a-InGaZnO (In:Ga:Zn = 1:3:6), O atom (bonded to 1 Ga and 3 Zn; 3.04 Å from the defect) at interstitial H (charge -1; as H on metal; nearest metals Zn at 1.7 Å, Zn at 1.9 Å, Zn at 2.0 Å, Zn at 3.1 Å and Zn at 3.4 Å) by HSE06 on r2SCAN geometries (remark: such values missed their lab check; a learned potential made the glass; usually not the lowest form at this charge; includes a lasting rearrangement of the glass; the sign means little, as η is near 1) → ¹⁷O C_Q -2.13 MHz
amorphous gallium zinc oxide with an atomic Ga:Zn ratio of 1:5, O atom (bonded to 4 Zn; 2.91 Å from the defect) at an O vacancy holding two H (charge +2; as one H on metal and a hydroxyl; the missing O was bonded to 4 Zn; nearest metals Zn at 1.9 Å, Zn at 2.0 Å, Zn at 2.4 Å, Zn at 2.7 Å and Zn at 3.5 Å) by LAK on r2SCAN geometries (remark: such values missed their lab check; a learned potential made the glass; the sign means little, as η is near 1) → ¹⁷O C_Q -2.33 MHz
amorphous indium zinc oxide with an atomic In:Zn ratio of 5:1, O atom (bonded to 3 In; 2.90 Å from the defect) at an O vacancy holding one H (charge +1; as H on metal; the missing O was bonded to 4 In; nearest metals In at 2.0 Å, In at 2.4 Å, In at 2.5 Å, In at 2.7 Å and Zn at 3.1 Å) by LAK on r2SCAN geometries (remark: such values missed their lab check; a learned potential made the glass) → ¹⁷O C_Q 2.49 MHz
amorphous gallium zinc oxide with an atomic Ga:Zn ratio of 1:1, O atom (bonded to 2 Ga and 2 Zn; 3.33 Å from the defect) at an O vacancy holding two H (charge +2; as one H on metal and a hydroxyl; the missing O was bonded to 2 Ga and 1 Zn; nearest metals Ga at 1.9 Å, Ga at 1.9 Å, Ga at 3.5 Å, Zn at 3.8 Å and Ga at 3.8 Å) by HSE06 on r2SCAN geometries (remark: such values missed their lab check; a learned potential made the glass; includes a lasting rearrangement of the glass) → ¹⁷O C_Q -4.05 MHz
a-InGaZnO (In:Ga:Zn = 3:1:2), O atom (bonded to 3 In and 1 Zn; 2.92 Å from the defect) at an O vacancy holding two H (charge 0; as two H on metals; the missing O was bonded to 4 In; nearest metals In at 2.1 Å, In at 2.2 Å, In at 2.5 Å, In at 2.5 Å and Ga at 3.6 Å) by HSE06 on r2SCAN geometries (remark: such values missed their lab check; a learned potential made the glass; the sign means little, as η is near 1) → ¹⁷O C_Q -2.79 MHz
amorphous indium gallium oxide with an atomic In:Ga ratio of 3:1, O atom (bonded to 2 In and 1 Ga; 3.86 Å from the defect) at an O vacancy (charge +2; the missing O was bonded to 3 In and 1 Ga; nearest metals In at 2.1 Å, In at 2.2 Å, In at 2.6 Å, Ga at 2.6 Å and In at 3.6 Å) by LAK on r2SCAN geometries (remark: such values missed their lab check; a learned potential made the glass) → ¹⁷O C_Q 4.78 MHz
a-InGaZnO (In:Ga:Zn = 1:1:4), O atom (bonded to 3 In and 1 Zn; 3.16 Å from the defect) at an O vacancy with one H 4.2 Å away (charge -1; as H on metal; the missing O was bonded to 4 Zn; the metals nearest to the vacant site are Zn at 1.5 Å, Zn at 1.7 Å, In at 2.1 Å, Zn at 2.7 Å and Zn at 3.3 Å) by DFT (r2SCAN) (remark: such values missed their lab check; a learned potential made the glass; it may ionize in a larger cell; metals trap two of the electrons, and in HSE06 such forms are almost never as stable as charge +1) → ¹⁷O C_Q 2.45 MHz, quadrupolar asymmetry 0.53
amorphous In-Ga-Zn oxide (In:Ga:Zn = 3:2:1), O atom (bonded to 1 In and 2 Ga; 2.99 Å from the defect) at interstitial H (charge -1; as a hydroxyl; nearest metals Ga at 2.5 Å, In at 2.7 Å, In at 2.9 Å, In at 2.9 Å and In at 3.0 Å) by LAK on r2SCAN geometries (remark: such values missed their lab check; a learned potential made the glass; it may ionize in a larger cell; metals trap two of the electrons, and in HSE06 such forms are almost never as stable as charge +1; includes a lasting rearrangement of the glass) → ¹⁷O C_Q 3.68 MHz
amorphous indium gallium oxide with an atomic In:Ga ratio of 2:1, O atom (bonded to 2 In and 1 Ga at 1.85 to 2.12 Å), pristine, quenched model 5 by HSE06 on r2SCAN geometries (remark: such values missed their lab check; a learned potential made the glass) → ¹⁷O C_Q 5.82 MHz
amorphous In-Ga oxide (In:Ga = 1:5), O atom (bonded to 3 Ga at 1.86 to 1.89 Å), defect-free, quenched sample 4 by DFT (r2SCAN) (remark: such values missed their lab check; a learned potential made the glass) → ¹⁷O C_Q 5.56 MHz, quadrupolar asymmetry 0.50
a-InGaZnO (In:Ga:Zn = 1:4:1), O atom (bonded to 1 In and 2 Ga at 1.83 to 2.35 Å), pristine, quenched model 5 by HSE06 on r2SCAN geometries (remark: such values missed their lab check; a learned potential made the glass; the sign means little, as η is near 1) → ¹⁷O C_Q -4.63 MHz
amorphous gallium zinc oxide with an atomic Ga:Zn ratio of 1:2, O atom (bonded to 2 Ga and 1 Zn; 3.83 Å from the defect) at an O vacancy (charge +2; the missing O was bonded to 4 Zn; nearest metals Zn at 2.2 Å, Zn at 2.6 Å, Zn at 2.8 Å, Ga at 3.1 Å and Zn at 3.3 Å) by HSE06 on r2SCAN geometries (remark: such values missed their lab check; a learned potential made the glass; includes a lasting rearrangement of the glass) → ¹⁷O C_Q 5.18 MHz
a-InGaZnO (In:Ga:Zn = 2:1:3), O atom (bonded to 1 In and 3 Zn; 3.69 Å from the defect) at interstitial H (charge -1; as a hydroxyl; nearest metals Zn at 2.5 Å, Zn at 2.6 Å, In at 2.8 Å, Ga at 3.0 Å and In at 3.2 Å) by HSE06 on r2SCAN geometries (remark: such values missed their lab check; a learned potential made the glass; it may ionize in a larger cell; metals trap two of the electrons, and in HSE06 such forms are almost never as stable as charge +1; includes a lasting rearrangement of the glass) → ¹⁷O C_Q -2.03 MHz
amorphous In-Ga oxide (In:Ga = 1:1), O atom (bonded to 1 In and 2 Ga at 1.85 to 2.25 Å), defect-free, quenched sample 6 by HSE06 on r2SCAN geometries (remark: such values missed their lab check; a learned potential made the glass) → ¹⁷O C_Q 5.25 MHz
a-InGaZnO4 at a low density of 5.24 g/cm³, O atom (bonded to 4 In; 2.84 Å from the defect) at an O vacancy with one H 2.5 Å away (charge -1; as H on metal; the missing O was bonded to 1 In and 2 Zn; the metals nearest to the vacant site are Zn at 1.2 Å, In at 1.9 Å, Zn at 2.8 Å, Ga at 3.1 Å and Ga at 3.4 Å) by DFT (r2SCAN) (remark: such values missed their lab check; a learned potential made the glass; metals trap two of the electrons, and in HSE06 such forms are almost never as stable as charge +1) → ¹⁷O C_Q 2.29 MHz, quadrupolar asymmetry 0.29
amorphous Ga2O3, O atom (bonded to 2 Ga at 1.84 to 1.90 Å), defect-free, quenched sample 6 by DFT (r2SCAN) (remark: such values missed their lab check; a learned potential made the glass) → ¹⁷O C_Q -4.69 MHz, quadrupolar asymmetry 0.72
amorphous In-Ga-Zn oxide (In:Ga:Zn = 5:1:3), O atom (bonded to 3 In and 1 Ga at 1.88 to 2.49 Å), defect-free, quenched sample 5 by DFT (r2SCAN) (remark: such values missed their lab check; a learned potential made the glass) → ¹⁷O C_Q 2.54 MHz, quadrupolar asymmetry 0.85
a-InGaZnO (In:Ga:Zn = 3:1:1), O atom (bonded to 3 In and 1 Zn; 3.71 Å from the defect) at interstitial H (charge +1; as a hydroxyl; nearest metals In at 2.6 Å, Ga at 2.7 Å, In at 2.7 Å, In at 2.9 Å and In at 3.0 Å) by LAK on r2SCAN geometries (remark: such values missed their lab check; a learned potential made the glass; the sign means little, as η is near 1) → ¹⁷O C_Q 2.15 MHz
amorphous In-Ga-Zn oxide (In:Ga:Zn = 1:3:2), O atom (of a hydroxyl; neighbours Ga at 1.83 Å (which has 4 O), Zn at 1.92 Å (4 O); H at 0.981 Å; 0.98 Å from the defect) at interstitial H (charge +1; as a hydroxyl; nearest metals Ga at 2.4 Å, Zn at 2.6 Å, Ga at 2.7 Å, Ga at 2.9 Å and Zn at 3.0 Å) by HSE06 on r2SCAN geometries (remark: such values missed their lab check; a learned potential made the glass) → ¹⁷O C_Q 7.02 MHz, quadrupolar asymmetry 0.77
amorphous In-Zn oxide (In:Zn = 1:2), O atom (neighbours Zn at 1.98 Å (which has 4 O), Zn at 2.09 Å (4 O), In at 2.10 Å (4 O), Zn at 2.13 Å (3 O); 2.38 Å from the defect) at an O vacancy with one H 2.5 Å away (charge -1; as H on metal; the missing O was bonded to 1 In and 3 Zn; the metals nearest to the vacant site are In at 1.6 Å, Zn at 1.8 Å, Zn at 1.8 Å, Zn at 2.1 Å and In at 3.4 Å) by DFT (r2SCAN) (remark: such values missed their lab check; a learned potential made the glass; it may ionize in a larger cell; metals trap two of the electrons, and in HSE06 such forms are almost never as stable as charge +1) → ¹⁷O C_Q 2.03 MHz, quadrupolar asymmetry 0.50
amorphous In-Ga-Zn oxide (In:Ga:Zn = 2:3:1), O atom (bonded to 1 Ga and 2 Zn; 2.96 Å from the defect) at interstitial H (charge +1; as a hydroxyl; nearest metals Ga at 2.4 Å, Ga at 2.5 Å, Ga at 2.6 Å, In at 2.8 Å and Zn at 2.8 Å) by HSE06 on r2SCAN geometries (remark: such values missed their lab check; a learned potential made the glass) → ¹⁷O C_Q 4.19 MHz
amorphous In-Zn oxide (In:Zn = 1:1), O atom (bonded to 2 In and 2 Zn; to 1 In and 3 Zn without the defect; 2.38 Å from the defect) at interstitial H (charge -1; as H on metal; nearest metals Zn at 1.6 Å, In at 2.0 Å, Zn at 2.4 Å, Zn at 2.7 Å and Zn at 3.1 Å) by HSE06 on r2SCAN geometries (remark: such values missed their lab check; a learned potential made the glass; usually not the lowest form at this charge; includes a lasting rearrangement of the glass) → ¹⁷O C_Q -2.53 MHz
a-InGaZnO (In:Ga:Zn = 1:1:2), O atom (bonded to 2 Ga and 1 Zn; 3.54 Å from the defect) at an O vacancy (charge +2; the missing O was bonded to 1 Ga and 3 Zn; nearest metals Zn at 2.1 Å, Zn at 2.3 Å, Ga at 2.9 Å, Zn at 2.9 Å and Zn at 3.4 Å) by DFT (r2SCAN) (remark: such values missed their lab check; a learned potential made the glass) → ¹⁷O C_Q 4.63 MHz, quadrupolar asymmetry 0.63
amorphous In-Zn oxide (In:Zn = 2:1), O atom (bonded to 4 In at 2.16 to 2.39 Å), defect-free, quenched sample 5 by HSE06 on r2SCAN geometries (remark: such values missed their lab check; a learned potential made the glass) → ¹⁷O C_Q 4.53 MHz
amorphous indium zinc oxide with an atomic In:Zn ratio of 1:3, O atom (bonded to 1 In and 3 Zn; 3.21 Å from the defect) at interstitial H (charge -1; as a hydroxyl; nearest metals Zn at 2.3 Å, Zn at 2.5 Å, Zn at 2.7 Å, In at 2.7 Å and In at 2.7 Å) by HSE06 on r2SCAN geometries (remark: such values missed their lab check; a learned potential made the glass; it may ionize in a larger cell; metals trap two of the electrons, and in HSE06 such forms are almost never as stable as charge +1) → ¹⁷O C_Q -3.11 MHz
amorphous gallium zinc oxide with an atomic Ga:Zn ratio of 5:1, O atom (bonded to 3 Ga at 1.85 to 1.89 Å) (the 2nd highest in coupling of 3 such), pristine, quenched model 6 by DFT (r2SCAN) (remark: such values missed their lab check; a learned potential made the glass) → ¹⁷O C_Q 5.34 MHz, quadrupolar asymmetry 0.36
amorphous indium gallium oxide with an atomic In:Ga ratio of 1:2, O atom (bonded to 1 In and 2 Ga; 2.85 Å from the defect) (the higher in coupling of 2 such) at an O vacancy holding two H (charge +2; as one H on metal and a hydroxyl; the missing O was bonded to 3 Ga; nearest metals Ga at 2.0 Å, Ga at 2.1 Å, Ga at 2.3 Å, Ga at 2.8 Å and Ga at 3.1 Å) by LAK on r2SCAN geometries (remark: such values missed their lab check; a learned potential made the glass) → ¹⁷O C_Q 4.69 MHz
amorphous In2O3, O atom (neighbours In at 2.12 Å (which has 6 O), In at 2.14 Å (3 O), In at 2.15 Å (6 O); 2.67 Å from the defect) at an O vacancy holding two H (charge 0; as two H on metals; the missing O was bonded to 3 In; nearest metals In at 2.2 Å, In at 2.3 Å, In at 2.4 Å, In at 3.2 Å and In at 3.2 Å) by HSE06 on r2SCAN geometries (remark: such values missed their lab check; a learned potential made the glass) → ¹⁷O C_Q 4.24 MHz, quadrupolar asymmetry 0.71
amorphous gallium zinc oxide with an atomic Ga:Zn ratio of 2:1, O atom (bonded to 3 Ga and 1 Zn; 3.74 Å from the defect) at an O vacancy holding two H (charge 0; as two H on metals; the missing O was bonded to 2 Ga and 1 Zn; nearest metals Ga at 1.7 Å, Ga at 1.9 Å, Zn at 2.0 Å, Zn at 3.0 Å and Ga at 3.1 Å) by DFT (r2SCAN) (remark: such values missed their lab check; a learned potential made the glass) → ¹⁷O C_Q 2.07 MHz, quadrupolar asymmetry 0.46
amorphous indium zinc oxide with an atomic In:Zn ratio of 1:5, O atom (bonded to 2 In and 2 Zn; 2.53 Å from the defect) at an O vacancy (charge +2; the missing O was bonded to 4 Zn; nearest metals Zn at 1.9 Å, Zn at 2.2 Å, Zn at 2.5 Å, Zn at 2.5 Å and Zn at 3.3 Å) by DFT (r2SCAN) (remark: such values missed their lab check; a learned potential made the glass; the sign means little, as η is near 1) → ¹⁷O C_Q 1.71 MHz, quadrupolar asymmetry 0.99
a-InGaZnO (In:Ga:Zn = 4:1:1), O atom (bonded to 4 In; to 2 In and 1 Ga without the defect; 1.91 Å from the defect) at an O vacancy with one H 3.5 Å away (charge -1; as H on metal; the missing O was bonded to 2 In and 1 Ga; the metals nearest to the vacant site are In at 1.7 Å, In at 1.8 Å, In at 2.1 Å, In at 3.0 Å and In at 3.6 Å) by HSE06 on r2SCAN geometries (remark: such values missed their lab check; a learned potential made the glass; it may ionize in a larger cell; metals trap two of the electrons, and in HSE06 such forms are almost never as stable as charge +1; the sign means little, as η is near 1) → ¹⁷O C_Q 3.33 MHz